In2WO6 (P42/mnm) (+1% biaxial strain in the (001) plane) was studied in PET-MAD-S 1.6 (machine-learned potential), where its energy relative to the unstrained cell equals 2.391 meV/atom and its mean in-plane stress, positive in tension equals 3.059 GPa.
Within DFT-PBEsol, a 2D sheet of GeSSe (biaxial strain ε∥ = +1%) (remark: doubtful: it includes the strain energy of another functional's geometry) is found to have an energy relative to the unstrained cell of 8.793 meV/atom.